First-principles data

We ran r2SCAN+rVV10 on H2S adsorbed on Cl-terminated Si(100)-(2×1) with one Cl per dimer atom (molecular adsorption, coverage 0.85 nm⁻²) (remark: not checked against measurements) and found that its adsorption energy (negative if bound) is -0.17 eV.
When the reaction Cl* + SiH3Me → H* + SiH2MeCl (SiH3Me = methylsilane) on Si0.5Ge0.5(100)-(2×1) slab with one Cl adsorbed on each atom of the surface dimers (1.22 nm² supercell, gas pressure 10 Pa) is calculated with transition-state theory on ωB97M-V//r2SCAN+rVV10 (remark: r2SCAN+rVV10 missed its lab check on sticking probabilities; one random arrangement of the alloy), the log10 of the net rate per site in s⁻¹, ignoring competing reactions (150 °C) is -11.8, the log10 of the net rate per site in s⁻¹, ignoring competing reactions (250 °C) is -9.4, the log10 of the net rate per site in s⁻¹, ignoring competing reactions (350 °C) is -7.7 and the log10 of the net rate per site in s⁻¹, ignoring competing reactions (450 °C) is -6.5.
When a surface O atom (bonded to 3 Al; 2.4 Å below the surface's top heavy atom; one of 14 alike) of fluorinated α-Al2O3(0001), with 5.1 terminal F and 5.1 bridging F per nm² is calculated with r2SCAN ΔSCF on r2SCAN+rVV10 geometries (remark: its lab check passed, but had no case like this), the core-level O 1s binding energy (from the vacuum level, calibrated to one measured line) is 539.22 eV, the core-level O 1s binding-energy shift (relative to the substrate's own line) is -0.30 eV, the initial-state part of the O 1s shift (relative to the substrate's own line) is -0.58 eV and the final-state (screening) part of the O 1s shift (relative to the substrate's own line) is 0.28 eV.
When the reaction SiHI* → SiH* + I* on Si-terminated ZrSi2(021) (axes c < a < b) is calculated with RPBE//rev-vdW-DF2 (remark: not checked against measurements), the reaction energy (each species adsorbed separately) is -0.75 eV.
We ran HISS on F on O's site in amorphous In-Ga-Zn oxide (In:Ga:Zn = 2:3:1) (at an O site originally bonded to Ga at 1.86 Å, Ga at 2.06 Å, In at 2.20 Å, In at 2.23 Å, Fermi level at the conduction band minimum, against ½F2 and ½O2) (remark: a learned potential made the glass; not checked against measurements; one site in one model) and found that its formation energy (charge +1) is 0.44 eV.
When the dissociation of adsorbed AlCl2 into adsorbed AlCl and Cl on Cu(111) is calculated with rev-vdW-DF2, the Al-Cl distance in the transition state (breaking bond) is 2.84 Å, the magnitude of the transition state's imaginary frequency (rigid slab) is 73 cm-1, the net Bader charge on the adsorbate in the transition state is 0.27 e and the zero-point correction to the forward barrier is -0.02 eV.
When an interstitial N atom in AlRu [Pm-3m, no. 221] (NH3/H2 atmosphere at 1 bar per gas, in the absence of compound formation) is calculated with r²SCAN (remark: not checked against measurements), the log10 of the solubility in N atoms per host atom (100 °C) is -13.8, the log10 of the solubility in N atoms per host atom (400 °C) is -7.0 and the log10 of the solubility in N atoms per host atom (800 °C) is -3.7.
When H2 adsorbed on Ir(111) already carrying 9.7 O adatoms per square nanometre (slab cell with a surface area of 1.03 nm²) is calculated with r2SCAN+rVV10//rev-vdW-DF2 (remark: the same calculation in rev-vdW-DF2 missed its lab check on clean surfaces; the search may have missed a lower arrangement of the layer), the adsorption energy (negative if bound) is -0.08 eV and the change in adsorption energy from the clean surface (positive if weaker) is -0.02 eV.
When subsurface interstitial H under the Ru(10-10) surface (1.4 H atoms/nm², most stable site 2.15 to 4.3 Å deep) is calculated with rev-vdW-DF2, the largest displacement of a host atom is 0.06 Å and the strain energy of the host lattice is 0.10 eV.
We ran one-shot HSE06 on r2SCAN+rVV10 orbitals and geometries on a freestanding ZrO2 membrane with (010) faces and 6 cation layers, derived from the polar oIII polymorph (Pca2_1) (polar direction c, at the film's own equilibrium in-plane lattice, areas of the bulk-truncated cell, no surface passivation) (remark: this method missed its lab check; the k-mesh can miss a band edge) and found that its ionisation energy (from the bulk band edge, mean of both faces) is 8.52 eV.
We ran r2SCAN+rVV10 on Zn/Hf co-doped zinc-blende AlN (25% Zn and 25% Hf, as fractions of cation sites) (stress-free, Al24Zn12Hf12N48 SQS supercell, one configuration) (remark: not checked against measurements) and found that its lattice constant a is 4.558 Å.
When the reaction BuSH → SBu* + H* (by S-H scission, opening one of the surface's Si-O bonds; BuSH = butanethiol) on a-SiO2 with a surface OH coverage of 4.1 per nm² (1.45 nm² supercell, gas pressure 10 Pa) is calculated with transition-state theory on optB88-vdW//r2SCAN+rVV10 (remark: r2SCAN+rVV10 missed its lab check on sticking probabilities; a lower path may exist; one patch of a glass that a learned potential made; the slab has a lower form; with estimated vibrations), the log10 of the rate constant of the reaction from the adsorbed state in s⁻¹ (250 °C) is -2.7.
We ran ωB97M-V//ωB97X-D3(BJ) on the reaction WF6(g) + Si2H6(g) → W(SiH3)F5(g) + SiH3F(g) (remark: not checked against measurements) and found that its activation enthalpy at 298 K (from separated reactants, singlet path) is 192.2 kJ/mol.
We ran harmonic transition-state theory on optB88-vdW//rev-vdW-DF2 on PF(ad) → F(ad) + P(ad) on PtSi(011) (Si termination, b < a < c) (remark: the same calculation in rev-vdW-DF2 missed its lab check on barriers) and found that its log10 of the forward rate constant in s⁻¹ (200 °C) is 8.8, its log10 of the forward rate constant in s⁻¹ (300 °C) is 9.4, its log10 of the forward rate constant in s⁻¹ (400 °C) is 9.8 and its log10 of the backward rate constant in s⁻¹ (300 °C, per site at unit coverages) is -1.6.
We ran r²SCAN on an In atom (neighbours O at 2.05, 2.13, 2.15, 2.17, 2.23 and 2.63 Å; nearest metal Ga at 3.12 Å; 3.2 Å from the defect) at interstitial H (charge 0; as H on metal; nearest metals Zn at 1.8 Å, Ga at 2.2 Å, In at 3.2 Å, In at 3.3 Å and Ga at 3.3 Å) in amorphous In-Ga-Zn oxide (In:Ga:Zn = 1:2:1) (remark: a learned potential made the glass; the structure isn't a minimum in HSE06; this method's Ga and In couplings were 30 to 70% too small in two measured radicals; the isotropic part lacks core polarization; this form is never the stable one in HSE06) and found that its isotropic ¹¹⁵In hyperfine coupling is -20.5 MHz, its principal ¹¹⁵In hyperfine value (smallest in size) is -20.1 MHz, its principal ¹¹⁵In hyperfine value (middle in size) is -20.3 MHz and its principal ¹¹⁵In hyperfine value (largest in size) is -21.1 MHz.
We ran rev-vdW-DF2 on Ti(N(CH3)2)Cp adsorbed on N/Ti-terminated TiN(100) (remark: this method missed its lab check) and found that its formation energy (against Ti(s), CH4(g), NH3(g) and H2(g)) is 4.90 eV.